First-principles data

Crystal & Case & Method & Remark & Result \\
\hline
the reaction RhCl(PF3)2* + AlCl2* → Rh(PF3)2* + AlCl3* on Al/Rh-terminated RhAl(110) & - & harmonic transition-state theory on optB88-vdW//rev-vdW-DF2 & the same calculation in rev-vdW-DF2 missed its lab check on barriers; a lower minimum lies just before the saddle & base-10 logarithm of the per-site forward rate constant in s⁻¹ at 200 °C and unit coverages 13.0; base-10 logarithm of the per-site forward rate constant in s⁻¹ at 300 °C and unit coverages 13.0; base-10 logarithm of the per-site forward rate constant in s⁻¹ at 400 °C and unit coverages 12.9 \\
CoH(PF$_3$)$_4$* + H* → Co(PF$_3$)$_4$* + H$_2$* step on the (110) surface of CoAl with mixed Al/Co termination & - & harmonic transition-state theory on r2SCAN+rVV10//rev-vdW-DF2 & the same calculation in rev-vdW-DF2 missed its lab check on barriers; only an estimate, as no saddle converged; the slab's lower magnetic state isn't used & base-10 logarithm of the per-site forward rate constant in s⁻¹ at 200 °C and unit coverages 5.0; base-10 logarithm of the per-site forward rate constant in s⁻¹ at 300 °C and unit coverages 6.3; base-10 logarithm of the per-site forward rate constant in s⁻¹ at 400 °C and unit coverages 7.3; log₁₀(k_−1/s⁻¹), reverse step, per site with θ = 1 for each reacting adsorbate, T = 300 °C 0.3 \\
scission of surface-bound CHC(C)C into surface-bound CCC and CH on Ru(10-15) & - & harmonic transition-state theory on r2SCAN+rVV10//rev-vdW-DF2 & the same calculation in rev-vdW-DF2 missed its lab check on barriers & base-10 logarithm of the forward reaction rate constant in s⁻¹ at 200 °C 7.0; base-10 logarithm of the forward reaction rate constant in s⁻¹ at 300 °C 8.1; base-10 logarithm of the forward reaction rate constant in s⁻¹ at 400 °C 8.9; log₁₀(k_−1/s⁻¹), reverse step, per site with θ = 1 for each reacting adsorbate, T = 300 °C -0.8 \\
cleavage of hydrogen from surface-bound NH$_2$, with NH and H both staying adsorbed, on NbSi$_2$(10-12) terminated by silicon & - & harmonic transition-state theory on rev-vdW-DF2 & this method missed its lab check on barriers; the surface itself rearranges & base-10 logarithm of the forward reaction rate constant in s⁻¹ at 200 °C 1.2; base-10 logarithm of the forward reaction rate constant in s⁻¹ at 300 °C 3.3; base-10 logarithm of the forward reaction rate constant in s⁻¹ at 400 °C 4.7; log₁₀(k_−1/s⁻¹), reverse step, per site with θ = 1 for each reacting adsorbate, T = 300 °C 0.5 \\
scission of surface-bound CH$_3$C(CH$_2$)(CH$_3$)N into surface-bound CH$_3$C(CH$_3$)N and CH$_2$ on Mo(321) & - & harmonic transition-state theory on rev-vdW-DF2 & this method missed its lab check on barriers & base-10 logarithm of the forward reaction rate constant in s⁻¹ at 200 °C 5.2; base-10 logarithm of the forward reaction rate constant in s⁻¹ at 300 °C 6.7; base-10 logarithm of the forward reaction rate constant in s⁻¹ at 400 °C 7.7; log₁₀(k_−1/s⁻¹), reverse step, per site with θ = 1 for each reacting adsorbate, T = 300 °C 6.4 \\
ligand dissociation AlH(acac)* → acac* + AlH* on the (111) facet of Cu & acac: acetylacetonate & harmonic transition-state theory on rev-vdW-DF2 & this method missed its lab check on barriers & base-10 logarithm of the forward reaction rate constant in s⁻¹ at 200 °C -8.4; base-10 logarithm of the forward reaction rate constant in s⁻¹ at 300 °C -4.6; base-10 logarithm of the forward reaction rate constant in s⁻¹ at 400 °C -1.9; log₁₀(k_−1/s⁻¹), reverse step, per site with θ = 1 for each reacting adsorbate, T = 300 °C 12.1 \\
the reaction CH2CH* → C2H2* + H* on N/Ti-terminated TiN(100) & - & harmonic transition-state theory on optB88-vdW//rev-vdW-DF2 & the same calculation in rev-vdW-DF2 missed its lab check on barriers & base-10 logarithm of the forward reaction rate constant in s⁻¹ at 200 °C -5.0; base-10 logarithm of the forward reaction rate constant in s⁻¹ at 300 °C -2.1; base-10 logarithm of the forward reaction rate constant in s⁻¹ at 400 °C -0.1; log₁₀(k_−1/s⁻¹), reverse step, per site with θ = 1 for each reacting adsorbate, T = 300 °C 10.5 \\
bond cleavage in SiBrN(CH$_3$)$_2$* to yield N(CH$_3$)$_2$* and SiBr* on the Si-terminated TiSi(210) slab (bulk cell with b < c < a) & - & harmonic transition-state theory on rev-vdW-DF2 & this method missed its lab check on barriers & base-10 logarithm of the forward reaction rate constant in s⁻¹ at 200 °C 4.8; base-10 logarithm of the forward reaction rate constant in s⁻¹ at 300 °C 6.4; base-10 logarithm of the forward reaction rate constant in s⁻¹ at 400 °C 7.5; log₁₀(k_−1/s⁻¹), reverse step, per site with θ = 1 for each reacting adsorbate, T = 300 °C 10.7 \\
ScI$_3$* → ScI$_2$* + I* on Al/Sc-terminated Al$_3$Sc(111) & - & harmonic transition-state theory on rev-vdW-DF2 & this method missed its lab check on barriers & base-10 logarithm of the forward reaction rate constant in s⁻¹ at 200 °C 5.0; base-10 logarithm of the forward reaction rate constant in s⁻¹ at 300 °C 6.3; base-10 logarithm of the forward reaction rate constant in s⁻¹ at 400 °C 7.2; log₁₀(k_−1/s⁻¹), reverse step, per site with θ = 1 for each reacting adsorbate, T = 300 °C 11.7; log10 of the reaction probability per incident gas molecule at 300 °C 0.0 \\
CHNH$_2$* → CHNH* + H* on Ru/Si-terminated RuSi(110) with the CsCl structure & - & harmonic transition-state theory on rev-vdW-DF2 & this method missed its lab check on barriers & base-10 logarithm of the forward reaction rate constant in s⁻¹ at 200 °C 2.8; base-10 logarithm of the forward reaction rate constant in s⁻¹ at 300 °C 4.5; base-10 logarithm of the forward reaction rate constant in s⁻¹ at 400 °C 5.8; log₁₀(k_−1/s⁻¹), reverse step, per site with θ = 1 for each reacting adsorbate, T = 300 °C 4.8 \\
Al(C$_2$H$_5$)$_3$I(ads) → Al(C$_2$H$_5$)$_2$I(ads) + C$_2$H$_5$(ads) on Al-terminated theta-CuAl$_2$(001) & - & harmonic transition-state theory on RPBE//rev-vdW-DF2 & the saddle is mainly another motion than the bond's breaking & base-10 logarithm of the forward reaction rate constant in s⁻¹ at 200 °C 8.0; base-10 logarithm of the forward reaction rate constant in s⁻¹ at 300 °C 8.7; base-10 logarithm of the forward reaction rate constant in s⁻¹ at 400 °C 9.2; log₁₀(k_−1/s⁻¹), reverse step, per site with θ = 1 for each reacting adsorbate, T = 300 °C 4.2 \\
formation of C5H5* and SiCl$_3$* from cyclo[CH(SiCl$_3$)CHCHCHCH]* on PtSi(011) with Si termination (lattice constants b < a < c) & - & harmonic transition-state theory on rev-vdW-DF2 & this method missed its lab check on barriers; only an estimate, as no saddle converged & base-10 logarithm of the forward reaction rate constant in s⁻¹ at 200 °C -9.1; base-10 logarithm of the forward reaction rate constant in s⁻¹ at 300 °C -5.2; base-10 logarithm of the forward reaction rate constant in s⁻¹ at 400 °C -2.5; log₁₀(k_−1/s⁻¹), reverse step, per site with θ = 1 for each reacting adsorbate, T = 300 °C -6.0; log10 of the reaction probability per incident gas molecule at 300 °C -6.1 \\
reaction Al(CH3CH(CH2)CH3)2(EtCp)* → Al(CH3CH(CH2)CH3)(EtCp)* + CH3CH(CH2)CH3* on Al/Ni-terminated NiAl(110) & - & harmonic transition-state theory on optB88-vdW//rev-vdW-DF2 & the same calculation in rev-vdW-DF2 missed its lab check on barriers & base-10 logarithm of the forward reaction rate constant in s⁻¹ at 200 °C 10.5; base-10 logarithm of the forward reaction rate constant in s⁻¹ at 300 °C 10.8; base-10 logarithm of the forward reaction rate constant in s⁻¹ at 400 °C 11.1; log₁₀(k_−1/s⁻¹), reverse step, per site with θ = 1 for each reacting adsorbate, T = 300 °C 8.4; log10 of the reaction probability per incident gas molecule at 300 °C 0.0 \\
SiN(CH$_3$)$_2$* + H* → HN(CH$_3$)$_2$* + Si* on the silicon-terminated (112) surface of tetragonal WSi$_2$ & - & harmonic transition-state theory on rev-vdW-DF2 & this method missed its lab check on barriers; the saddle is only one stage's, and another may be higher; DFT didn't follow the whole path & base-10 logarithm of the per-site forward rate constant in s⁻¹ at 200 °C and unit coverages 1.0; base-10 logarithm of the per-site forward rate constant in s⁻¹ at 300 °C and unit coverages 3.2; base-10 logarithm of the per-site forward rate constant in s⁻¹ at 400 °C and unit coverages 4.7; log₁₀(k_−1/s⁻¹), reverse step, per site with θ = 1 for each reacting adsorbate, T = 300 °C 3.9 \\
TaNF$_2$* decomposition to TaF$_2$* + N* on the N termination of ε-TaN(10-11) & - & harmonic transition-state theory on optB88-vdW//rev-vdW-DF2 & the same calculation in rev-vdW-DF2 missed its lab check on barriers; the saddle has no imaginary mode on a rigid slab & base-10 logarithm of the forward reaction rate constant in s⁻¹ at 200 °C -1.5; base-10 logarithm of the forward reaction rate constant in s⁻¹ at 300 °C 1.0; base-10 logarithm of the forward reaction rate constant in s⁻¹ at 400 °C 2.8; log₁₀(k_−1/s⁻¹), reverse step, per site with θ = 1 for each reacting adsorbate, T = 300 °C 8.9 \\
Ir(hfac)(CO)$_2$* → Ir(CO)$_2$* + hfac* on the Ir(211) surface & hfac: hexafluoroacetylacetonate & harmonic transition-state theory on r2SCAN+rVV10//rev-vdW-DF2 & the same calculation in rev-vdW-DF2 missed its lab check on barriers & base-10 logarithm of the forward reaction rate constant in s⁻¹ at 200 °C 9.4; base-10 logarithm of the forward reaction rate constant in s⁻¹ at 300 °C 10.0; base-10 logarithm of the forward reaction rate constant in s⁻¹ at 400 °C 10.5; log₁₀(k_−1/s⁻¹), reverse step, per site with θ = 1 for each reacting adsorbate, T = 300 °C 3.1; log10 of the reaction probability per incident gas molecule at 300 °C 0.0 \\
the reaction SiH* → H* + Si* on Si-terminated hexagonal MoSi2(10-11) & - & harmonic transition-state theory on r2SCAN+rVV10//rev-vdW-DF2 & the same calculation in rev-vdW-DF2 missed its lab check on barriers & base-10 logarithm of the forward reaction rate constant in s⁻¹ at 200 °C 6.1; base-10 logarithm of the forward reaction rate constant in s⁻¹ at 300 °C 7.4; base-10 logarithm of the forward reaction rate constant in s⁻¹ at 400 °C 8.2; log₁₀(k_−1/s⁻¹), reverse step, per site with θ = 1 for each reacting adsorbate, T = 300 °C 5.0 \\
CH$_4$* -> CH$_3$* + H* on IrSi(011) with Si termination, in the b < a < c setting & - & harmonic transition-state theory on RPBE//rev-vdW-DF2 & - & base-10 logarithm of the forward reaction rate constant in s⁻¹ at 200 °C -2.0; base-10 logarithm of the forward reaction rate constant in s⁻¹ at 300 °C 0.1; base-10 logarithm of the forward reaction rate constant in s⁻¹ at 400 °C 1.6; log₁₀(k_−1/s⁻¹), reverse step, per site with θ = 1 for each reacting adsorbate, T = 300 °C -0.2; log10 of the reaction probability per incident gas molecule at 300 °C -13.3 \\
the reaction SiF2I* → SiFI* + F* on Si-terminated NiSi2(111) & - & harmonic transition-state theory on rev-vdW-DF2 & this method missed its lab check on barriers & base-10 logarithm of the forward reaction rate constant in s⁻¹ at 200 °C 2.5; base-10 logarithm of the forward reaction rate constant in s⁻¹ at 300 °C 4.3; base-10 logarithm of the forward reaction rate constant in s⁻¹ at 400 °C 5.5; log₁₀(k_−1/s⁻¹), reverse step, per site with θ = 1 for each reacting adsorbate, T = 300 °C 5.2 \\
on Ni(111), the step Ni(CH$_3$C(O)CHC(CH$_2$)O)(a) → Ni(a) + CH$_3$C(O)CHC(CH$_2$)O(a) & - & harmonic transition-state theory on optB88-vdW//rev-vdW-DF2 & the same calculation in rev-vdW-DF2 missed its lab check on barriers & base-10 logarithm of the forward reaction rate constant in s⁻¹ at 200 °C 4.2; base-10 logarithm of the forward reaction rate constant in s⁻¹ at 300 °C 5.8; base-10 logarithm of the forward reaction rate constant in s⁻¹ at 400 °C 6.8; log₁₀(k_−1/s⁻¹), reverse step, per site with θ = 1 for each reacting adsorbate, T = 300 °C 11.6 \\
CH3CH2C(O)CCHCHC* → CH3CH2CO* + CCHCHC* on Co(0001) & - & harmonic transition-state theory on rev-vdW-DF2 & this method missed its lab check on barriers & base-10 logarithm of the forward reaction rate constant in s⁻¹ at 200 °C 7.8; base-10 logarithm of the forward reaction rate constant in s⁻¹ at 300 °C 8.8; base-10 logarithm of the forward reaction rate constant in s⁻¹ at 400 °C 9.4; log₁₀(k_−1/s⁻¹), reverse step, per site with θ = 1 for each reacting adsorbate, T = 300 °C 9.9 \\
dissociation of adsorbed MoOCl$_3$ into adsorbed MoOCl$_2$ and Cl on Mo/N-terminated β-Mo$_2$N(001) & - & harmonic transition-state theory on rev-vdW-DF2 & this method missed its lab check on barriers; it probably has a faster way to split & base-10 logarithm of the forward reaction rate constant in s⁻¹ at 200 °C 8.9; base-10 logarithm of the forward reaction rate constant in s⁻¹ at 300 °C 9.6; base-10 logarithm of the forward reaction rate constant in s⁻¹ at 400 °C 10.1; log₁₀(k_−1/s⁻¹), reverse step, per site with θ = 1 for each reacting adsorbate, T = 300 °C 10.5; log10 of the reaction probability per incident gas molecule at 300 °C 0.0 \\
the reaction Ni(acac)* + H* → Ni* + Hacac* on Ni/Si-terminated NiSi(111) & Hacac: acetylacetone (enol), acac: acetylacetonate & harmonic transition-state theory on r2SCAN+rVV10//rev-vdW-DF2 & the same calculation in rev-vdW-DF2 missed its lab check on barriers; the barrier may be far too high, as the path may not begin at the reactant's lowest pose & base-10 logarithm of the per-site forward rate constant in s⁻¹ at 200 °C and unit coverages -4.5; base-10 logarithm of the per-site forward rate constant in s⁻¹ at 300 °C and unit coverages -1.1; base-10 logarithm of the per-site forward rate constant in s⁻¹ at 400 °C and unit coverages 1.2; log₁₀(k_−1/s⁻¹), reverse step, per site with θ = 1 for each reacting adsorbate, T = 300 °C 7.4 \\
surface reaction H$_2$O_ads → OH_ads + H_ads on C54-type TiSi$_2$(131) terminated by both Si and Ti atoms (axis convention a < b < c) & - & harmonic transition-state theory on optB88-vdW//rev-vdW-DF2 & the same calculation in rev-vdW-DF2 missed its lab check on barriers & base-10 logarithm of the forward reaction rate constant in s⁻¹ at 200 °C 9.2; base-10 logarithm of the forward reaction rate constant in s⁻¹ at 300 °C 9.7; base-10 logarithm of the forward reaction rate constant in s⁻¹ at 400 °C 10.1; log₁₀(k_−1/s⁻¹), reverse step, per site with θ = 1 for each reacting adsorbate, T = 300 °C 2.3; log10 of the reaction probability per incident gas molecule at 300 °C 0.0 \\